DFT results

We ran PBEsol on HSE06 geometries on Ga on the As site adjacent to a N-on-As substitution (GaAs–NAs) in zinc-blende GaAs (charge -1, spin 1/2, about C1 symmetry, nucleus: As with 4 Ga at 2.46 to 2.51 Å, 3.88 Å from the atom with the most spin) (remark: the isotropic part lacks core polarization; in a test radical the isotropic part was over 25% off the all-electron value) and found that its ⁷⁵As isotropic hyperfine coupling constant a_iso is 37.6 MHz and its ⁷⁵As anisotropic HFCC (A∥ − A_iso)/2 is 19.3 MHz.